DFT results

cubic Mg3ZnTe4 (310) surface (space group #215) by r²SCAN (remark: perhaps lowered by a distortion) → surface energy 0.52 J/m²
triclinic MgNiIn4Al4F30 (space group #2) by r²SCAN+rVV10 → calculated band gap 2.07 eV
LaB3C3 clathrate by G0W0@r²SCAN (with r²SCAN's spin-orbit coupling added) → calculated least direct gap by G0W0 with spin-orbit coupling 2.46 eV, calculated excess of the least direct gap over the band gap by G0W0 with spin-orbit coupling 1.18 eV
orthorhombic LiMgOF (space group #62) by r²SCAN → magnetic moment 0.00 μB per atom
tetragonal Cs2ZnTe2 (space group #132) by r²SCAN+rVV10 → density 4.69 g/cm³, energy above competing phases 31 meV/atom, cohesive energy 2.70 eV/atom
Ti11IrO24 (space group C2), (30-1) surface, on: cation by r²SCAN+U → adsorption energy of CO on a metal or metalloid ion -2.35 eV, adsorption energy of H2O on a metal or metalloid ion -1.25 eV, adsorption energy of CO on a metal or metalloid ion less that of H2O -1.10 eV
tetragonal BaInI2F (space group #129) by HSE06 with spin-orbit coupling → excess of the least direct gap over the band gap by HSE06 with spin-orbit coupling 0.00 eV, narrowing of HSE06's band gap by spin-orbit coupling 0.10 eV
tetragonal Ba4Sm2Cu5NbO14 (101) surface (space group #127) by r²SCAN → surface energy 1.24 J/m²
orthorhombic Ag3Po (space group #59) by r²SCAN → shear modulus 14 GPa, Young's modulus 38 GPa
cubic Y3SbSe3 (space group #214) by r²SCAN+rVV10 → formation energy -1.94 eV per atom
hexagonal Ca3SiO (space group #194), fluorine substituting for oxygen by a hydrogen-like model (on r²SCAN's band mass) (remark: a hydrogen-like estimate) → F's donor level below the conduction-band bottom, by HSE06 0.00 eV, defect's deepest level by HSE06, from the nearer band edge 0.00 eV
tetragonal ZnBeSnSiN4 (112) surface (space group #82) by r²SCAN (remark: may be polar) → surface energy 2.51 J/m²
rhombohedral KNaBa7Al12O24Te (space group #160) by r²SCAN → formation energy -3.12 eV per atom
rhombohedral ScTi3C3N (space group #160) by r²SCAN → density 4.73 g/cm³, energy above competing phases 86 meV/atom, cohesive energy 6.91 eV/atom, states at Fermi level 0.15 per eV per atom
monoclinic NaSc6HfTa2C6Cl6 (space group #12) by r²SCAN → volume 16.3 Å³ per atom
monoclinic Pd3Au7 (space group #12) by r²SCAN → shear modulus 29 GPa, Young's modulus 83 GPa